Calculated properties

r2SCAN (relaxing) gives an intergranular boundary parallel to (20-21) in Ru a boundary energy γ of 1.02 J m⁻², an excess volume of 0.111 angstrom and a RA of 0.4733 fΩ m².
PET-MAD (a learned potential, grain ang: 20, relaxed ang: 14) gives the Cu Σ11(113) grain boundary a boundary energy γ of 0.345 J m⁻² and an excess volume of 0.133 angstrom.